DFT results

ordered PbTi0.5Hf0.5O3 in Amm2 was studied in PBEsol (remark: doubtful), where its average electron effective mass equals 1.00 mₑ.
Within GFN1-xTB (tight binding), Ti3GeO8 in Cmmm (+1.2% biaxial strain in the (010) plane) (remark: doubtful) is found to have an average electron effective mass of 1.66 mₑ.
AlH3 in R-3c (-1.6% biaxial strain in the (0001) plane) was studied in PBE, where its average electron effective mass equals 0.31 mₑ.
Within TPSS, Ba2SrZr3O9 in Cmmm is found to have an average electron effective mass of 0.49 mₑ.
Al3B4N7 in Cm (at 8 GPa) was studied in GLLB-SC, where its average electron effective mass equals 0.61 mₑ.
Zr2Si2SO7 in Cm was studied in PBE, where its average electron effective mass equals 2.07 mₑ.
ordered SnZr0.5Hf0.5O3 in P4/mmm was studied in r2SCAN (remark: doubtful), where its average electron effective mass equals 0.27 mₑ.
LiBeAs in P4/nmm was studied in WC, where its average electron effective mass equals 0.29 mₑ.